Computed values

When the (01-12) surface of CaHgO2 in R-3m is calculated with r2SCAN, the surface formation energy is 0.48 J/m². When a (0001)-oriented Ta3C2S2 surface in P-3m1 is calculated with r2SCAN, the work function is 5.95 eV.